According to DFT (r2SCAN), P-4m2 InAlP$_2$ with 6.8×10²⁰ C atoms/cm³ occupying 6.25% of the In positions (ordered alloy, periodic array of neutral dopants, at the undoped r2SCAN lattice, site symmetry m) (remark: not checked against measurements; another form is close in energy, and other methods may prefer it) has an average C nearest-neighbor distance of 2.167 Å, a minimum nearest-neighbour distance of C of 1.877 Å, a longest bond distance from C to its first coordination shell of 3.024 Å, an off-site displacement of the carbon atom of 0.66 Å, a total magnetic moment per dopant of 1 μB and a mean NN distance d$_{NN}$ of the replaced atom (undoped host) of 2.538 Å.

At the DFT (r2SCAN) level, P-4m2 Si$_3$Ge with 3.8×10²⁰ C atoms/cm³ occupying 1.04% of the Si positions (ordered alloy, periodic array of neutral dopants, site beside 4 Si, at the undoped r2SCAN lattice, site symmetry -42m) (remark: not checked against measurements; another form is close in energy, and other methods may prefer it) shows an average C nearest-neighbor distance of 2.032 Å, an off-site displacement of the carbon atom of 0.00 Å, a mean NN distance d$_{NN}$ of the replaced atom (undoped host) of 2.362 Å, a mean lattice strain Δa/a on cell relaxation of -0.308 %, a lattice strain Δc/c₀ at zero stress of -0.296 % and a basal-plane strain upon cell relaxation of -0.313 %.

According to DFT (r2SCAN), C-substituted GaSb (F-43m, 3.12% C occupancy on the Ga site, 5.5×10²⁰ cm⁻³) (neutral dopants periodically arranged on sites of -43m symmetry, undoped lattice constants from r2SCAN+rVV10) (remark: not checked against measurements) has an average C nearest-neighbor distance of 2.342 Å, an off-site displacement of the carbon atom of 0.00 Å and a mean NN distance d$_{NN}$ of the replaced atom (undoped host) of 2.643 Å.